First-principles data

According to r2SCAN+SOC, In2GaP2Sb (space group I4mm) (remark: doubtful: it includes the strain energy of another functional's geometry) has an enthalpy of formation of 0.07 eV per atom. According to SevenNet-l3i5 (machine-learned potential), AgAu$_{2}$Sn intermetallic (space group No. 160) has an enthalpy of formation of -0.02 eV per atom. According to DFT-LDA, Y$_{2}$GeSnO$_{7}$ (space group No. 8) (remark: doubtful: it includes the strain energy of another functional's geometry) has an enthalpy of formation of -2.83 eV per atom. At the PET-OMat-S (machine-learned potential) level, NiMo$_{3}$ intermetallic (space group No. 166) shows an enthalpy of formation of 0.22 eV per atom. According to SevenNet-l3i5 (machine-learned potential), titanium tin oxide (Ti$_{2}$SnO$_{6}$) (space group No. 21) has an enthalpy of formation of -2.45 eV per atom. At the GGA-PBE level, Mg2SnSiP4 (space group C2) shows an enthalpy of formation of -0.38 eV per atom. At the r2SCAN+D3(BJ) level, mercury bromide (HgBr) (space group No. 139) shows an enthalpy of formation of -0.63 eV per atom. Experimentally, it has a formation enthalpy of -0.5361 eV/atom (tetragonal). At the GGA-PBE level, SnGe$_{3}$Se$_{4}$ (space group No. 12) (remark: doubtful: it includes the strain energy of another functional's geometry) shows an enthalpy of formation of -0.26 eV per atom. At the GGA-PBE level, GaBP$_{2}$ (space group No. 115) shows an enthalpy of formation of -0.22 eV per atom. According to SevenNet-0 (machine-learned potential), MgPbB4C4 (space group P2/m) has an enthalpy of formation of -0.02 eV per atom. According to PET-OMat-S (machine-learned potential), sodium lanthanum bismuth antimonide (Na$_{2}$LaBiSb) (space group No. 129) has an enthalpy of formation of -0.43 eV per atom. According to r²SCAN, TiNi intermetallic (space group No. 129) (remark: doubtful: it includes the strain energy of another functional's geometry) has an enthalpy of formation of -0.28 eV per atom. When TiNi (B2, Pm-3m) is measured, the formation enthalpy is -67.7 kJ/mol (298.15 K, calorimetry). At the PET-MAD-S 1.6+D3(BJ) (machine-learned potential) level, TiSn$_{2}$S$_{4}$Se$_{2}$ (space group No. 164) shows an enthalpy of formation of -0.83 eV per atom. According to GGA-PBE, silver tantalum niobium oxide (Ag$_{2}$TaNbO$_{6}$) (space group No. 148) has an enthalpy of formation of -1.94 eV per atom. According to RPBE, MnFe$_{3}$ intermetallic (space group No. 12) (remark: doubtful: it includes the strain energy of another functional's geometry) has an enthalpy of formation of 0.13 eV per atom. At the PET-OMat-S (machine-learned potential) level, CoCuAl$_{2}$ intermetallic (space group No. 123) shows an enthalpy of formation of -0.41 eV per atom. According to GGA-PBEsol, Li2CuAs (space group Fm-3m) has an enthalpy of formation of -0.32 eV per atom. At the GGA-PBE level, strontium calcium oxide (SrCaO$_{2}$) (space group No. 187) shows an enthalpy of formation of -2.68 eV per atom. At the r2SCAN+rVV10 level, SnSSe (space group No. 164) (remark: doubtful: it includes the strain energy of another functional's geometry) shows an enthalpy of formation of -0.51 eV per atom. At the SevenNet-l3i5 (machine-learned potential) level, GeO$_{2}$ (space group No. 225) shows an enthalpy of formation of -1.00 eV per atom. As measured, GeO2 (phase not stated) has a formation enthalpy of -138.7 kcal/mol (crystalline). At the GGA-PBE level, SiSn$_{2}$GeO$_{8}$ (space group No. 35) shows an enthalpy of formation of -1.82 eV per atom. According to MACE-MPA-0 (machine-learned potential), In$_{4}$TeSe$_{2}$S (space group No. 8) has an enthalpy of formation of -0.40 eV per atom. At the r²SCAN level, hafnium chromium carbide (HfCr$_{4}$C$_{5}$) (space group No. 166) (remark: doubtful: it includes the strain energy of another functional's geometry) shows an enthalpy of formation of -0.10 eV per atom. According to MACE-MPA-0 (machine-learned potential), NiAl2 (space group I4/mmm) has an enthalpy of formation of -0.38 eV per atom.